Simulation summary

r2SCAN+rVV10 run on AgAlSe2 (space group P42/m) finished: effective mass of electrons = 0.63 m_e